DFT results

formula & symmetry & theory & result \\
\hline
ordered Sc$_{0.6}$Al$_{0.4}$N & R$\bar{3}$m, No. 166 & LDA & calculated band gap 0.35 eV \\
CuCdScS$_{3}$ & Cm, No. 8 & PBEsol & formation energy from the elements -0.98 eV/atom \\